Calculated properties

- ordered Zn2Ta0.5Nb0.5N3 (C2): HISS frequency of the lowest Γ-point optical mode (negative values denote imaginary frequencies) 85.33 1/cm
- SrMgZnAgSi2 (Cm): TM DOS within ~0.4 eV of E_F 0.337 states/eV per atom
- ScGaO3 (Pcca): MACE-MPA-0+D3(BJ) (machine-learned potential) frequency of the lowest Γ-point optical mode (negative values denote imaginary frequencies) 80.31 1/cm
- YAu2Si2 (I4/mmm): PET-OMAD-S (machine-learned potential) bulk elastic modulus 122 GPa
- OsTlOCl4 (C2/m), +3% biaxial strain in the (100) plane: r2SCAN+rVV10 longest Os bond length in the first coordination shell 1.896 Å, out-of-plane strain normal to (100) -2.892 %
- barium gallate (C2): HSE m_e* 0.38 m0
- Ti2SnS5Te (P1): SOGGA DOS within ~0.2 eV of E_F 0.246 states/eV per atom
- normal spinel ZnV2O4: GGA-PBEsol (remark: not the ground state) formation enthalpy -2.1 eV per atom